Formula & Method & Remark & Thermochemical threshold at 0 K [eV] \\
\hline
the gas-phase dissociative ionization e⁻ + HfOI2 → HfI2 + O⁺ + 2 e⁻ & CCSD(T)//ωB97X-D3(BJ) & not checked against measurements & 20.99 \\